DFT results

[B2GP-PLYP-D3(BJ)//ωB97X-D3(BJ)] the gas-phase dissociative electron attachment e⁻ + W(CO)5(NCMe) → W(CO)5⁻ + MeCN, NCMe: acetonitrile (remark: not checked against measurements): 0 K thermochemical limit for the reaction = -0.51 eV
[ωB97M-V//ωB97X-D3(BJ)] gas-phase dissociative electron attachment e⁻ + Hf(vinyl)Cl3 → HfCl3⁻ + C2H3 (remark: not checked against measurements): 0 K thermochemical limit for the reaction = 2.41 eV
[PBE0-D3(BJ)//ωB97X-D3(BJ)] the gas-phase ion-pair formation e⁻ + SnClBr3 → SnClBr2⁺ + Br⁻ + e⁻ (remark: not checked against measurements): 0 K thermochemical limit for the reaction = 8.06 eV
[B2GP-PLYP-D3(BJ)//ωB97X-D3(BJ)] gas-phase dissociative ionization e⁻ + As(OMe)2 → As(OMe) + OCH3⁺ (rearranged) + 2 e⁻ (remark: not checked against measurements): 0 K thermochemical limit for the reaction = 10.21 eV
[B2GP-PLYP-D3(BJ)//ωB97X-D3(BJ)] F⁻ production by DEA to gas-phase CHF2Br with CHFBr as the neutral fragment (remark: not checked against measurements): 0 K thermochemical limit for the reaction = 1.58 eV
[r2SCAN-D4//ωB97X-D3(BJ)] gas-phase dissociative ionization e⁻ + Ga(C5Me5)Me → Ga(C5Me5)⁺ + CH3 + 2 e⁻ (remark: not checked against measurements; a structure keeps a stray imaginary mode): 0 K thermochemical limit for the reaction = 7.45 eV
[r2SCAN-D4//ωB97X-D3(BJ)] gas-phase dissociative ionization e⁻ + Y(iPr-fmd)2 → Y(iPr-fmd) + iPr-fmd⁺ (rearranged) + 2 e⁻, iPr-fmd: N,N'-diisopropylformamidinato (remark: not checked against measurements): 0 K thermochemical limit for the reaction = 10.64 eV
[B2GP-PLYP-D3(BJ)//ωB97X-D3(BJ)] SeBr2 + O⁺ + 2e⁻ channel in the electron ionization of gas-phase SeOBr2 (remark: not checked against measurements): 0 K thermochemical limit for the reaction = 17.18 eV
[PBE0-D3(BJ)//ωB97X-D3(BJ)] gas-phase dissociative electron attachment e⁻ + RuCpCl(CO) → RuCl(CO)⁻ + Cp (remark: not checked against measurements): 0 K thermochemical limit for the reaction = 1.47 eV
[PBE0-D3(BJ)//ωB97X-D3(BJ)] gas-phase dissociative ionization e⁻ + InMe(OtBu) → InMe + OtBu⁺ (rearranged) + 2 e⁻ (remark: not checked against measurements): 0 K thermochemical limit for the reaction = 7.80 eV
[CCSD(T)//ωB97X-D3(BJ)] dissociative (e,2e) reaction of gas-phase BI yielding B⁺ and atomic I (remark: not checked against measurements): 0 K thermochemical limit for the reaction = 11.59 eV
[CCSD(T)//ωB97X-D3(BJ)] gas-phase dissociative ionization e⁻ + Ga(vinyl) → Ga + C2H3⁺ + 2 e⁻ (remark: not checked against measurements): 0 K thermochemical limit for the reaction = 11.67 eV